Simulation summary

According to r2SCAN on HSE06 geometries, an O monovacancy (VO) in monoclinic HfO$_{2}$ (space group P2$_{1}$/c) (charge +1, spin 1/2, on the O site with 3 Hf at a mean 2.08 Å, about C1 symmetry, nucleus: Hf with 6 O at 2.03 to 2.17 Å, 4.1 Å from the atom with the most spin) (remark: hardly checked against measurements for such a metal; the orbital term is left out, and may be large; the isotropic part lacks core polarization) has an isotropic hyperfine coupling constant of ¹⁷⁷Hf of 107 MHz and a ¹⁷⁷Hf dipolar HFC A$_{dip}$ (A∥ = A$_{iso}$ + 2A_dip) of 8.52 MHz.